Computed values

| Crystal | Space group | System | Functional | Remark | Result |
|---|---|---|---|---|---|
| Rh3PtAl4 | Pmmm, no. 47 | at 3 GPa | HSE06 | without LO-TO splitting | top optical phonon 345 cm⁻¹ |
| Ba2La2O2SeS2 | C2/m, no. 12 | - | r2SCAN | - | energy of formation -2.8 eV per atom |
| LiBiOSe | P4/nmm, no. 129 | - | HSE06+D3(BJ) | - | calculated band gap 2.0 eV |
| ZnB2SiO6 | R-3 | - | MACE-MPA-0 (machine-learned potential) | - | volume 9 Å³ per atom |
| Hf2NiAg | Fm-3m, no. 225 | - | PET-OMat-S (machine-learned potential) | - | longitudinal speed of sound in a polycrystal 3.625 km/s; transverse speed of sound in a polycrystal 1.345 km/s; elastic Debye temperature 173.7 K |
| Mg3SnO | Pm-3m, no. 221 | - | PBEsol | - | lowest optical phonon at the zone centre (negative if imaginary) 156.1 cm⁻¹ |
| BS | P-3m1, no. 164 | - | r2SCAN+rVV10 | - | energy relative to the R3m structure -4.84 meV/atom |
| Sc4Al3 | P6/mmm, no. 191 | - | PBEsol | - | resistivity at 300 K 52 μΩ cm |
| MAX-phase Mn2GaC | - | - | MS1 | - | net moment 1.2 μB per atom |
| LiScIrP | F-43m, no. 216 | - | MS2 | - | energy of formation -0.7 eV per atom |
| SrCdOTe | P63mc | - | SevenNet-l3i5 (machine-learned potential) | - | elastic constant C44 18.29 GPa; Poisson's ratio (Hill average) 0.304; longitudinal speed of sound in a polycrystal 3.531 km/s; transverse speed of sound in a polycrystal 1.873 km/s; elastic Debye temperature 208.7 K |
| YLaIrZn | F-43m, no. 216 | - | LDA | - | density of states within about 0.2 eV of the Fermi level 0.573 states/eV per atom; mean Fermi velocity 5.507 10⁵ m/s |
| CaYAgSe3 | Cmcm | - | PET-MAD-S 1.6+D3(BJ) (machine-learned potential) | - | energy of formation -1.7 eV per atom |
| V6IrAu | Pm-3, no. 200 | - | PBEsol | - | lowest optical phonon at the zone centre (negative if imaginary) 100.3 cm⁻¹ |
| Zn5NiO6 | C2/m, no. 12 | +4.5% shear strain between [100] and [010] | WC | - | net moment 0.2 μB per atom |
| Pb2IrBiO6 | R-3, no. 148 | - | optB86b-vdW | doubtful: it includes the strain energy of another functional's geometry | energy of formation -1.2 eV per atom |